Computed values

| Crystal | Case | Functional | Atomic charge of the reacting Zr atom at the transition state from Bader analysis [e] | Atomic charge of the reacting O atom at the transition state from Bader analysis [e] | Atomic charge of the reacting C atom at the transition state from Bader analysis [e] | Atomic charge of the reacting Cl atom at the transition state from Bader analysis [e] |
|---|---|---|---|---|---|---|
| bare monoclinic ZrO2(-111) | etch step CCl4(g) → CCl3 (near the surface, with no covalent bond to it) + Cl (on 1 Zr), where the CCl3 is held as a cation (CCl4 breaking its C-Cl bond), 1.33 nm² cell | r2SCAN+rVV10 | 2.64 | -1.33 | 0.47 | -0.70 |